When a C atom (bonded to 3 H and N; one of 8 alike) of intact adsorbed Hf(NMe2)4 on Ru(0001), with a quarter layer of O in hcp hollows (2×2) (coverage 0.99 per nm²) is calculated with r2SCAN+rVV10, the smallest bond length d(C–H) is 1.09 Å, the longest C–H bond is 1.10 Å, the bond length d(C-N) is 1.45 Å and the z coordinate relative to the highest non-hydrogen atom of the slab without adsorbate is 2.2 Å.